DFT results

hexagonal niobium carbide (NbC8) (space group P6/mmm), (10-12) facet by LDA -> work function 4.7 eV
rhombohedral magnesium tantalum nitride (MgTaN2) (space group R-3m), (10-14) facet by r²SCAN -> work function 2.5 eV
monoclinic tantalum selenide (TaSe3) (space group P2_1/m), (10-1) facet by r2SCAN+rVV10 -> work function 5.2 eV
CsRu2P2 (space group I4/mmm), (001) surface by r²SCAN -> work function 0.7 eV
cubic calcium scandium oxide (Ca3Sc4O8) (space group P4_332), (110) facet by r²SCAN -> work function 3.0 eV
MnNiSn (space group F-43m), (110) surface by r²SCAN -> work function 4.3 eV
monoclinic ordered Ba0.5Ca0.5N2 (space group C2/m), (112) facet by LDA -> work function 2.4 eV
LiScIrSb (space group F-43m), (110) surface by r²SCAN -> work function 2.6 eV